DFT results

1. amorphous In-Ga-O with In:Ga = 2:1, Ga atom (bonded to 4 O at 1.82 to 1.92 Å), pristine structure from quench run 3: r2SCAN with semicore states (remark: such values missed their lab check; a learned potential made the glass) C_Q(⁷¹Ga) 22.5 MHz
2. SiO2 on the polar faces of GaN, O atom (bonded to 4 Ga at 1.97 to 2.19 Å; 0.2 Å from the defect's centre; 1.4 Å into the GaN from the interface at the Ga face (0001) of GaN) at an N vacancy (charge 0; spin moment 1 μB; 1.3 Å into the GaN from the interface at the Ga face (0001) of GaN) in a stack: r2SCAN ΔSCF on HSE06 geometries (remark: atoms' shifts narrowly missed their lab check; one small model of the interface; the mean of any spin-split line; atoms move off their sites) XPS binding-energy shift of O 1s from the same atom's defect-free value 1.26 eV